Within r2SCAN+U+rVV10 shifted to the HSE06 gap, Sn₂VF₆ (C2/m) is found to have a theoretical absorption edge offset above Eg of 0.37 eV, a direct absorption edge (α = 10 μm⁻¹) of 5.41 eV, an α at 589 nm (direct transitions only) of 0.00 per μm and an ideal PCE at 0.5 μm absorber thickness (direct transitions only) of 9.1 %.